Simulation summary

Compound, System, Functional, Remark, Result
"thermal ALD of NiSi2 on Si-terminated NiSi2(111) from Ni(iPr-dad)2, then SiCl4, then H2", "doses: 10 Pa for 2 s then 100 Pa for 10 s then 100 Pa for 10 s, with 5 s purges, iPr-dad: 1,4-diisopropyl-1,4-diazabutadiene", a mean-field microkinetic model on optB88-vdW//rev-vdW-DF2 (worse than guessing on published processes), "this model missed its lab check; growth from the precursor alone may be false; the model has no sink for the precursor's carbon, so any that stays limits growth; unlimited, CVD-like growth from an endless supply of gas, off the film's composition, with solid C favoured", net growth per cycle of nickel at a deposition temperature of 400 °C 1.4 atoms/nm²; net growth per cycle of silicon at a deposition temperature of 400 °C 0.69 atoms/nm²
"thermal ALD of Ni2Si on Ni-terminated δ-Ni2Si(100) (axes b < a < c) from Ni(tmeda)Cl2, then SiH4", "doses: 10 Pa for 2 s then 100 Pa for 10 s, with 5 s purges, tmeda: tetramethylethylenediamine", a mean-field microkinetic model on optB88-vdW//rev-vdW-DF2 (worse than guessing on published processes), "this model missed its lab check; growth from the precursor alone may be false; the model has no sink for the precursor's carbon, so any that stays limits growth; some by-products' volatility is assumed; saturation is unsure, as dense layers rebuild the surface; unlimited, CVD-like growth from an endless supply of gas, off the film's composition, with solid C favoured; the amount may depend on the film's assumed reach", net growth per cycle of nickel at a deposition temperature of 400 °C 45 atoms/nm²; net growth per cycle of silicon at a deposition temperature of 400 °C 90 atoms/nm²
"thermal ALD of NiSi on Ni/Si-terminated NiSi(111) from NiCp(NO), then Si2H6", "doses: 10 Pa for 2 s then 100 Pa for 10 s, with 5 s purges", a mean-field microkinetic model on optB88-vdW//rev-vdW-DF2 (worse than guessing on published processes), "this model missed its lab check; the model has no sink for the precursor's carbon, so any that stays limits growth; saturation is unsure, as dense layers rebuild the surface; no growth of NiSi, with solid SiO2 favoured; that may be false, as this functional puts deposition too far uphill; not yet steady", net growth per cycle of nickel at a deposition temperature of 300 °C 0.00 atoms/nm²; net growth per cycle of silicon at a deposition temperature of 300 °C 0.00 atoms/nm²